| formula | space group | system | method | substitution energy E_sub [eV] |
|---|---|---|---|---|
| GaB₂P₃ | P3m1, no. 156 | Ga-site Zn (site 1 of 2), 1 out of 8 | PET-OMAD-S+D3(BJ) (machine-learned potential) | 0.16 |